According to r²SCAN+U, the (011) surface of AgCoPO4 [P-1] (ending in O over O and AgCoP) has a mean surface energy of 0.64 J/m², an empty surface states below conduction bottom of 0.19 eV and a mean tensile surface stress averaged over directions of 1.9 N/m. At the r2SCAN level, the (100) surface plane of clathrate-I Ba4Cu3Ge20 (outermost layer Ba3Cu2Ge4, subsurface 2 Ge) shows a work function of 3.34 eV. At the r²SCAN with HSE06 band edges level, H_i in wurtzite-stannite Cu2HgGeS4 [Pmn2_1, orthorhombic] (in the growth that favours it most) shows a formation energy with Fermi level in mid gap of 1.55 eV. According to r2SCAN, a randomly mixed alloy of Mg0.625Cu0.375O [Fm-3m, cubic] (remark: The cell didn't keep the structure that is given, since it was strained by 5%, so its values are those of a distorted form) has a mean sizes of spin moments in atomic spheres (Cu) of 0.65 μB and a mean sizes of spin moments in atomic spheres (O) of 0.07 μB. According to r²SCAN with HSE06 band edges, F_O in zirconium(IV) oxide [Pca2_1, orthorhombic] (site 4a at 0.13 0.43 0.36) (remark: further charges may be stable) has a unpaired electrons (charge +1) of 0.00 and a unpaired electrons (charge 0) of 1. According to r²SCAN with HSE06 band edges, La_Ca in CaInF5 [C2/c, monoclinic] (in the growth that favours it most) has a formation energy with Fermi level at valence band top (charge +1) of -4.87 eV, a formation energy with Fermi level at valence band top (charge 0) of 0.78 eV and a formation energy with Fermi level at valence band top (charge -1) of 7.39 eV. According to r²SCAN with HSE06 band edges, Al_Ge in Hf3GeO8 [I-42m, tetragonal] has a unpaired electrons (charge +3) of 0.00, a unpaired electrons (charge +2) of 1, a unpaired electrons (charge +1) of 0.00, a unpaired electrons (charge 0) of 1 and a unpaired electrons (charge -1) of 0.00. According to r2SCAN, the (11-1) surface of Ca2Fe7O11 [C2/m] (ending in CaFeO2 over O, from the bulk band edges) has an ionization energy of 2.69 eV. At the r2SCAN level, the (10-1) surface plane of Ga4NbO8 [C2/m, monoclinic] (outermost layer O, subsurface Ga, O and Ga) shows an outer atoms move out from slab middle (O) of -0.15 Å. According to r2SCAN, the (21-31) surface plane of HfTe [P-6m2, hexagonal] (outermost layer Hf, subsurface Te) has a work function of 3.80 eV. According to HSE06, the (110) surface plane of In3GaO6 [Ia-3, cubic] (outermost layer InO2, subsurface Ga2O2, from the bulk band edges) has an ionization energy of 7.36 eV. According to HSE06, Al_Ge in Ba2ZnGe2O7 [P-42_1m, tetragonal] has a transition level above valence band (+1/0) of 0.77 eV, a transition level below conduction band (+1/0) of 4.27 eV, a transition level above valence band (0/-1) of 1.16 eV and a transition level below conduction band (0/-1) of 3.88 eV. At the r²SCAN with HSE06 band edges level, Ba on Zn's site in BaZnAsF [P4/nmm] (in the growth that favours it most) shows a formation energy with Fermi level at valence band top (charge +2) of 3.98 eV and a formation energy with Fermi level at valence band top (charge 0) of 3.35 eV. According to HSE06, a nearest-neighbor P_Si–P_Si pair in disilicon dinitride oxide [Cmc2_1, orthorhombic] (remark: shallow levels aren't counted) has a highest stable charge of 2 e. At the HSE06 level, a nearest-neighbor C_Si–Na_i pair in elemental silicon-I (remark: the host may rearrange around C_Si–Na_i(-1); shallow levels aren't counted) shows a lowest stable charge of -1 e. At the r²SCAN+rVV10 level, the (010) surface plane of AgTe2Se4 [P-1, triclinic] (outermost layer a half-occupied layer of Ag, subsurface Se) shows an outer atoms move out from slab middle (Ag) of -0.99 Å. According to HSE06, a randomly mixed alloy of ZnAl1.75Ga0.25O4 [Fd-3m, cubic] has a calculated band gap of 5.76 eV. At the DD-RSH-CAM level, interstitial Ru in 2H-WSe2 [P63/mmc] shows an emission width at 300 K (hole capture at charge 0) of 0.20 eV. At the DD-RSH-CAM level, Cu_i in CuBS2 [I-42d, tetragonal] shows a transition level above valence band (+1/-1) of 2.61 eV and a transition level below conduction band (+1/-1) of 0.51 eV. According to HSE06 on a learned potential's paths, copper vacancy hopping in CuAu-ordered copper indium disulfide [P-4m2, tetragonal] (ion charge: 1, path: the easiest) has a migration barrier of 1.20 eV. At the r²SCAN with HSE06 band edges level, Sn_As in MgAs4 [P4_12_12, tetragonal] (site 8b at 0.07 0.68 0.8, in the growth that favours it most) shows a formation energy with Fermi level at valence band top (charge +1) of 1.35 eV, a formation energy with Fermi level at valence band top (charge 0) of 1.02 eV and a formation energy with Fermi level at valence band top (charge -1) of 1.35 eV. According to r²SCAN with HSE06 band edges, interstitial As in CuAu-ordered GaAlAs2 [P-4m2] (in the growth that favours it most) has a formation energy with Fermi level at valence band top (charge +3) of 2.90 eV, a formation energy with Fermi level at valence band top (charge +2) of 3.11 eV, a formation energy with Fermi level at valence band top (charge +1) of 3.08 eV, a formation energy with Fermi level at valence band top (charge 0) of 3.42 eV and a formation energy with Fermi level at valence band top (charge -1) of 4.25 eV. At the HSE06 level, a nearest-neighbor F_O–Va_O pair in theta-aluminum(III) oxide (remark: shallow levels aren't counted) shows a highest stable charge of 3 e and a lowest stable charge of -1 e. According to r2SCAN, 6H-zinc monosulfide has an energy above hull of 0.0 meV/atom, a cohesive energy of 3.19 eV/atom and a density of 4.13 g/cm³. Experimentally, it has a density of 4.099 g/cm³ (6H). Experimentally, ZnS (zinc blende, F-43m) has a cohesive energy of 609 kJ/mol.